Calculated properties

Within PBEsol on HSE06 geometries, B on C's site next to O on C's site in C in Fd-3m (charge 0, spin 1/2, about Cs symmetry, nucleus: C with 4 C at 1.53 to 1.55 Å, 2.32 Å from the atom with the most spin, mean of 2 alike) is found to have an A_iso(¹³C) of 38.7 MHz, a dipolar ¹³C hyperfine coupling constant T (A∥ = a_iso + 2T) of 4.45 MHz and a net unpaired spin inside the atomic Voronoi polyhedron of 0.039 electrons.